Computed values

We ran r2SCAN+rVV10 on a tetragonal BaTiO3(001) thin film (space group P4mm) with platinum (001) top and bottom electrodes shorted together (17 cation monolayers, BaO terminal planes, fcc Pt electrodes at the film's in-plane lattice, atomically sharp monodomain model, top-interface terminating cations all swapped for La, P↓ (away from the top interface)) (remark: not checked against measurements) and found that its out-of-plane polarization in the film's middle as a share of the bulk's is 105 %.
When a Ru atom (bonded to 6 C, and to 2 Ru and 2 Al of the surface) of intact adsorbed RuCp2 on bare (110) face of RuAl (adsorbate coverage of 1.00 per nm²) is calculated with RPBE ΔSCF on r2SCAN+rVV10 geometries (remark: not checked against measurements; partly dissociated, with a bond stretched by over 18%; at best metastable, as a reacted form is lower; less sure for a transition metal in a compound), the core-level Ru 3d5/2 binding-energy shift (relative to Ru bonded to 10 C in gaseous RuCp2, after adding the adsorbate-free surface's work function) is -1.41 eV.
We ran rev-vdW-DF2//r2SCAN+rVV10 on the reaction O-Co(C5H5)* + NH3 → O-Co(NH2)* + CpH (co-reactant's ligand exchange; following O-H* + CoCp2 → O-Co(C5H5)* + CpH; the grafted Co is bonded to one O and one OH of the surface) on α-cristobalite SiO2(101) with 4.9 single silanols per nm² (1.63 nm² cell) (remark: r2SCAN+rVV10 missed its lab check on barriers; a spin crossing wasn't calculated; its electronic state is in doubt; the reference surface isn't in its lowest form) and found that its transition-state energy (relative to the separated reactants) is 0.27 eV.
We ran GGA-PBEsol on hexagonal wurtzite Al0.67Sc0.33N with a cation-site Hf fraction of 8.33% and an anion-site C fraction of 8.33% (relaxed lattice parameters and positions (zero stress), one Al28Sc16Hf4C4N44 SQS, no configurational averaging) (remark: the same calculation in r2SCAN+rVV10 missed its lab check) and found that its electromechanical coupling kt² is 30.9 %.
We ran optB88-vdW//rev-vdW-DF2 on Ir(acac)(CO)2* → Ir(acac)(CO)* + CO* on Ir(111) with 11.2 Al per nm² preadsorbed (1.61 nm² cell, acac: acetylacetonate) (remark: the same calculation in rev-vdW-DF2 missed its lab check on clean surfaces' barriers; the surface itself rearranges; a bond is so stretched that an adsorbate may be little more than its pieces; the layer rearranges into a higher form than its reference, and a lower one may exist; it may split as it lands; the search may have missed a lower arrangement of the layer; a lower path, on which other bonds change too, may exist; DFT didn't follow the whole path) and found that its activation barrier from the adsorbed reactant is 0.68 eV.
We ran RPBE-D3//r2SCAN+rVV10 on Ta(NMe2)5 adsorbed on hydroxylated wurtzite ZnO(10-10), with 3.0 terminal OH, 3.0 bridging OH and 3.0 H2O per nm² (intact molecule, surface coverage 0.75 nm^-2) (remark: not checked against measurements; the gap nearly closes, so it's sensitive to the cell and method; at best metastable, as a reacted form is lower in r2SCAN+rVV10) and found that its adsorption energy (negative if bound) is -0.92 eV.
We ran PW6B95-D3(BJ)//ωB97X-D3(BJ) on the gas-phase protolysis Ta(CH3)2(NH2)Cl2 + NH3 → Ta(CH3)(NH2)2Cl2 + CH4 (remark: the same calculation in ωB97M-V missed its lab check on transition metals' reaction enthalpies) and found that its reaction enthalpy at 298 K is -107.2 kJ/mol.
We ran ωB97X-D3(BJ) on the gas-phase protolysis MoHCp(CO)3 + CH3OH → Mo(CH3O)Cp(CO)3 + H2 and found that its Mo-H distance (reacting bond in the first reactant) is 1.70 Å, its Mo-H Mayer bond order (reacting bond in the first reactant) is 0.72, its Hirshfeld charge on the Mo in the first reactant is 0.30 e, its H-O distance (reacting bond in the second reactant) is 0.96 Å and its H-O Mayer bond order (reacting bond in the second reactant) is 0.98.
When the reaction Sr-O + HCl → Sr-Cl + H-O of one molecule with one Sr-O bond in a-SrTiO3 (one 2.48 Å bond taken as typical, Sr (attacked, 6 O neighbours) and O (leaving, 1 Ti and 3 Sr neighbours at 99°, 110° and 149° to the bond), once reacted) is calculated with r2SCAN+rVV10 (remark: a learned potential made the glass; other bonds change too; the molecule falls apart with no barrier; the attacked bond doesn't fully break), the Bader charge of the attacked Sr is 1.60 e, the Bader charge of the leaving O is -1.37 e, the Bader charge of the molecule's Cl is -0.76 e and the Bader charge of the transferred H is 0.62 e.
When a nearest-neighbor V_Ga–W_In pair in ZnGaInO4 (space group P2/m) (Ga and Zn ordered in rows, charge -1, spin 1/2, on the In site with 6 O at a mean 2.19 Å, about C1 symmetry, nucleus: Ga with 5 O at 1.79 to 2.14 Å, 3.62 Å from the atom with the most spin) is calculated with PBEsol on HSE06 geometries (remark: sensitive to the k-mesh), the net spin on the atom (in its Voronoi cell) is 0.003 electrons.
We ran r2SCAN on r2SCAN+rVV10 geometries on a Si atom (in Cl3Si; bonded to 3 Cl, and to 3 Co of the surface) of the adsorbed product of the step SiCl4 → SiCl3* + Cl* on pristine cobalt (0001) substrate (adsorbate coverage of 1.19 per nm²) (remark: the product may have lower forms) and found that its Bader charge of Si (ground state) is 1.88 e, its Bader charge of Si (with the core hole, counting its charge) is 1.12 e and its adsorbate's gain of Bader electrons with the core hole (which overstates the charge transfer) is 1.09.
When a Zn atom (with a share of the trapped electrons; neighbours O at 2.01, 2.02 and 2.05 Å; nearest metal In at 2.70 Å; 1.18 Å from the defect) at an O vacancy (charge 0; the missing O was bonded to 2 In and 1 Zn; nearest metals Zn at 1.2 Å, In at 1.9 Å, In at 2.1 Å, Zn at 3.2 Å and Zn at 3.4 Å) in a-InZnO (In:Zn = 1:3) is calculated with r2SCAN ΔSCF (remark: not checked against measurements; a learned potential made the glass), the core-level Zn 2p binding-energy shift (relative to its element's mean in the defect-free film) is 0.54 eV.
We ran HSE06 ΔSCF on r2SCAN+rVV10 geometries on an O atom (in C2H3O2; bonded to C, and to Y of the surface) of reacted acetic acid (split into C2H3O2 (on Y) and H (on O)) on fluorinated bixbyite-type Y2O3(111) with 3.1 F atoms/nm² in bridge sites (adsorbate coverage of 0.52 per nm²) (remark: not checked against measurements; other products may be lower) and found that its core-level O 1s binding-energy shift (relative to O bonded to C in gaseous AcOH) is -1.43 eV.
We ran HSE06 ΔSCF on r2SCAN+rVV10 geometries on a B atom (bonded to 3 F, and to F of the surface) of intact adsorbed BF3 on fluorinated m-HfO2(-111) at a coverage of 18.3 F atoms nm⁻² (adsorbate coverage of 0.76 per nm²) (remark: its lab check passed, but had no case like this; the surface is metastable, as it has a lower form; a bond of the surface opens) and found that its core-level B 1s binding energy (from the vacuum level of the adsorbate-free surface, calibrated to one measured line) is 201.54 eV.
When gaseous NbF5(NCMe)⁻ (doublet, in loosely held pieces, anion of: (acetonitrile)pentafluoroniobium) is calculated with ωB97X-D3(BJ), the Hirshfeld charge on the Nb atom is 0.82 e, the least positive Hirshfeld charge on one F atom is -0.39 e, the most positive Hirshfeld charge on one F atom is -0.31 e, the Hirshfeld spin population on the Nb atom is 0.83, the lowest Hirshfeld spin population on one F atom is 0.00 and the highest Hirshfeld spin population on one F atom is 0.06.
We ran HISS on substitutional Sn on an In site near the amorphous HfO2/amorphous In3GaZn2O8 interface (2.4 Å into the amorphous In3GaZn2O8 from interface 2, at a site bonded to 6 O, Fermi level at the VBM of amorphous In3GaZn2O8, against grey Sn and tetragonal In) (remark: one site in one model; a hybrid's energy for a metal is a doubtful reference; not checked against measurements) and found that its formation energy (charge +1) is -2.96 eV.
When monoclinic HfO2 (P21/c) alloyed with Sr and Ta at 3.12% and 6.25% of the metal sites, respectively (relaxed lattice parameters and positions (zero stress), one Hf29Ta2SrO64 SQS, no configurational averaging) is calculated with GGA-PBEsol (remark: not checked against measurements), the shortest edge of the pseudocubic cell is 5.105 Å, the middle edge of the pseudocubic cell is 5.186 Å and the longest edge of the pseudocubic cell is 5.273 Å.
When Co segregant at the O-terminated Ir(111)/SiO2(0001) coincidence interface (SiO2 as α-quartz) (Γ = 1/0.83 atoms/nm², 13:4 interface supercell, twisted by 13.9°, SiO2 lattice strained -0.4% and -0.4%) is calculated with GGA-PBEsol (remark: not checked against measurements; an idealized interface, with no sites tried inside the SiO2; the partner has distorted), the segregation energy from a substitutional site in bulk Ir (negative if bound) (most stable site) is -0.13 eV.
We ran r²SCAN on an O atom (neighbours Zn at 1.96 Å (which has 5 O), In at 2.11 Å (6 O), In at 2.13 Å (3 O); 3.06 Å from the defect) at an O vacancy with one H 3.6 Å away (charge -1; as H on metal; the missing O was bonded to 3 In and 1 Zn; the metals nearest to the vacant site are In at 1.7 Å, In at 2.0 Å, In at 2.3 Å, In at 3.5 Å and In at 3.9 Å) in amorphous In-Ga-Zn oxide (In:Ga:Zn = 10:1:1) (remark: such values missed their lab check; a learned potential made the glass; it may ionize in a larger cell; metals trap two of the electrons, and in HSE06 such forms are almost never as stable as charge +1) and found that its quadrupole coupling C_Q of ¹⁷O is 4.60 MHz and its field-gradient asymmetry η is 0.84.
We ran HSE06 + transition-state theory with a kT/h prefactor on a silicon dangling bond back-bonded to three nitrogen atoms near the interface of Si3N4 on polar Al0.25Ga0.75N faces (1.0 Å into the amorphous Si3N4 from interface 2, the N face, (000-1), of Al0.25Ga0.75N against Si3N4, total charge 0, reaction: Si-H + HF → Si-F + H2) (remark: one path at one site in one model; not checked against measurements) and found that its log10 of the zero-point-corrected forward rate per second (at 125 °C) is -10.7, its log10 of the zero-point-corrected forward rate per second (at 400 °C) is -0.8, its log10 of the zero-point-corrected reverse rate per second (at 125 °C) is -9.0 and its log10 of the zero-point-corrected reverse rate per second (at 400 °C) is 0.2.
We ran r2SCAN with a full core hole on an O atom (neighbours Ga at 1.90 Å (which has 4 O), Ga at 1.90 Å (4 O), Ga at 2.01 Å (5 O), Zn at 2.22 Å (5 O); 2.72 Å from the defect) at an O vacancy (charge +2; the missing O was bonded to 2 Ga and 1 Zn; nearest metals Zn at 2.4 Å, Ga at 2.5 Å, Ga at 2.8 Å, Ga at 2.9 Å and Zn at 3.3 Å) in a-GaZnO (Ga:Zn = 2:1) (remark: such values missed their lab check; a learned potential made the glass) and found that its shift of the onset of the O K-edge absorption (relative to the same atom without the defect) is -0.08 eV and its shift of the centroid of the O K-edge absorption (relative to the same atom without the defect) is 0.12 eV.
When the gas-phase ligand exchange HfI4 + BCl3 → HfClI3 + BCl2I is calculated with r2SCAN-D4//ωB97X-D3(BJ) (remark: not checked against measurements), the reaction enthalpy at 298 K is 10.5 kJ/mol.
When an O atom (bonded to 2 Ga and 1 Zn; 2.79 Å from the defect) at an O vacancy (charge +2; the missing O was bonded to 2 Ga and 1 Zn; nearest metals Zn at 2.1 Å, Ga at 2.4 Å, Ga at 2.6 Å, Ga at 2.9 Å and Ga at 3.2 Å) in a-GaZnO (Ga:Zn = 5:1) is calculated with r²SCAN (remark: such values missed their lab check; a learned potential made the glass), the quadrupole coupling C_Q of ¹⁷O is 5.55 MHz and the field-gradient asymmetry η is 0.55.
We ran r²SCAN on a substitutional nitrogen impurity (N_O) in an amorphous oxide of Ga and Zn in the atomic ratio 1:2 (charge +1, as N bonded to an O, with O bonded to Ga at 1.92 Å, Ga at 1.99 Å, and N bonded to Ga at 1.93 Å, Zn at 2.04 Å, Ga at 2.11 Å) (remark: a learned potential made the glass) and found that its O-N bond length is 1.542 Å, its highest harmonic wavenumber of the defect's atoms, with the host held is 750 cm-1, its Bader charge of that O is -0.93 e and its Bader charge of that N is -0.89 e.